{"compound": "Ru self-adatom on Ru(0001) with 25 at.% Co in the outermost layer", "method": "PBEsol", "remark": "not checked against measurements; the added element's arrangement is assumed", "lowest hopping diffusion barrier [eV]": 0.646}
{"compound": "single W adatom on the Ta(110) surface alloy with 25 at.% Co in the outermost layer", "method": "RPBE", "remark": "not checked against measurements; the adatom is metastable, as it's lower once it enters or rearranges the surface; it may sink or react before it hops; the slab's magnetism may be an artefact; the added element's arrangement is assumed", "lowest hopping diffusion barrier [eV]": 1.931, "activation energy for adatom exchange with a surface atom [eV]": 0.163}
{"compound": "Cu self-adatom on Cu(111) with 25 at.% Pt in the outermost layer", "method": "RPBE", "remark": "not checked against measurements; the added element's arrangement is assumed", "lowest hopping diffusion barrier [eV]": 0.154}
{"compound": "a single Cu adatom on two layers of pseudomorphic Pt on Ir(111)", "method": "RPBE", "remark": "not checked against measurements; the added element's arrangement is assumed", "lowest hopping diffusion barrier [eV]": 0.135}
{"compound": "a single Cu adatom on Co(0001) with Pb in a quarter of its top layer", "method": "RPBE", "remark": "not checked against measurements; the added element's arrangement is assumed", "lowest hopping diffusion barrier [eV]": 0.463, "activation energy for adatom exchange with a surface atom [eV]": 0.884}
{"compound": "individual P atom on the (110) surface of Mo", "method": "RPBE", "remark": "the same calculation in r2SCAN+rVV10 missed its lab check on barriers", "lowest hopping diffusion barrier [eV]": 0.775}
{"compound": "W self-adatom on W(110) with 25 at.% Mn in the outermost layer", "method": "PBEsol", "remark": "not checked against measurements; the added element's arrangement is assumed", "lowest hopping diffusion barrier [eV]": 1.610, "activation energy for adatom exchange with a surface atom [eV]": 1.910}